Q: What does DFT-HSE06 give for a neutral vacant O site in Y4O [Pm-3m] (supercell of 35 atoms)?
A: The DOS within ~0.4 eV of EF is 0.989 states/eV per atom.